With r²SCAN, we obtain for monoclinic NaMoF4 in No. 14 an E_form of -2.75 eV per atom. Calculations on tetragonal LiMnN2 in No. 122 with r²SCAN yield an E_form of -0.41 eV per atom.